When Ba₂Sc₂O₅ (space group Ima2) is calculated with HSE06 hybrid DFT, the calculated Eg^dir is 4.18 eV.
When TlSmS2 (space group R-3m) is calculated with HSE06 hybrid DFT (remark: 4f levels left out), the calculated Eg^dir is 3.08 eV and the calculated energy gap including spin-orbit interaction is 2.18 eV.
When K2MgBr4 (space group I4/mmm) is calculated with HSE06 hybrid DFT, the calculated Eg^dir is 5.30 eV.
We ran HSE06 hybrid DFT on TlLaP2Se6 (space group P21/c) and found that its calculated Eg^dir is 2.80 eV.